DFT results

Within hybrid DFT (HSE06), a (100) slab of orthorhombic La3Ir (space group Pnma, No. 62) (3.7 Å film) is found to have a D(E) averaged from about 0.2 eV below to about 0.2 eV above E_F of 1.198 states/eV per atom.